Calculated properties

When neutral antisite Zr on the Zn sublattice in AgSnZnZr (space group #47) (32-atom cell, from the pure elements) is calculated with vdW-DF2 (remark: doubtful: it includes the strain energy of another functional's geometry), the defect formation enthalpy ΔHf is 0.81 eV. When ScVFe2 (space group P4/mmm) is calculated with DFT-r2SCAN, the calculated band-gap energy is 0.00 eV.